With ωB97M-V/SMD//B3LYP-D4 with no outer waters, we obtain for aqueous [Te(C6H6O7)(OH)2(H2O)] (distorted octahedral, singlet, ligand bound by 1 alcohol O and 2 carboxyl O, protonated at carboxyl O ×2; ligand, in any protonation state: citrate) an intrinsic atomic orbital charge on Te of 2.12 e, an intrinsic atomic orbital charge on the citrate ligand of -1.24 e, an intrinsic atomic orbital charge on the water ligand of 0.07 e, a mean intrinsic atomic orbital charge per hydroxide ligand of -0.47 e and an intrinsic atomic orbital charge on the most positive H of 0.434 e.